First-principles data

wurtzite ZnO (P63mc), Os on Zn's site, charge +3, spin 1/2, about Cs symmetry, nucleus: Os with 5 O at 1.79 to 2.07 Å, part of the defect and with the most spin by r2SCAN on HSE06 geometries (remark: transition-metal guests' couplings missed their lab check; the orbital term is left out, and may be large; the isotropic part lacks core polarization; in a test radical the isotropic part was over 25% off the all-electron value) => axial ¹⁸⁹Os hyperfine coupling b (A∥ = a + 2b) -69.4 MHz